Simulation summary

Task: estimate the DD-PBE0 on HSE06 geometries result for Pt at the Ti position (Pt_Ti) in rutile titanium dioxide (charge +1, spin 1/2, about C1 symmetry, nucleus: Ti with 6 O at 1.82 to 2.12 Å, 2.12 Å from the atom with the most spin) (remark: not checked against measurements).
Answer: ⁴⁷Ti quadrupolar coupling constant -22.5 MHz

Q: What does r2SCAN on HSE06 geometries give for the C–Si complex (C_O–Si_Hf) in ordered Hf₀.₅Zr₀.₅O₂ (No. 7) (polar orthorhombic phase, Hf and Zr in alternate (001) planes, charge -1, spin 1/2, on the O site with 2 Hf and 2 Zr at a mean 2.19 Å, about C1 symmetry, nucleus: Si with 3 O at 1.67 to 1.74 Å and 1 C at 1.87 Å, part of the defect, 1.87 Å from the atom with the most spin) (remark: this charge is never the stable one; the isotropic part lacks core polarization)?
A: The ²⁹Si isotropic hyperfine coupling constant is 42.7 MHz and the A_dip(²⁹Si) (A∥ = A_iso + 2A_dip) is 1.01 MHz.